DFT results

HSE run on Cs₂Li₃I₅ (#12), Te dopant on an I site (3-fold site), Te doping level: 10% finished: calculated largest gap near EF = 2.752 eV, calculated energy gap between occupied and unoccupied states = 1.591 eV, total magnetization of the cell = 1 μ_B, maximum site-projected spin moment = 0.528 μ_B
r²SCAN+rVV10 run on (010)-oriented CsPbAs surface (#160), 15.3 Å thick film finished: EA = 2.42 eV
r²SCAN run on Pt₂SSe₃, Sb dopant on a Se site (site 5 of 6) in a sheet, Sb doping level: 16.7% (remark: doubtful) finished: WF = 5.93 eV
HSE run on Hf₃Nb₂C₃N₂, (110) surface slab, ≈9-Å-thick layer with the outermost C substituted by Si, indices in the ordered crystal's lattice basis finished: WF = 4.46 eV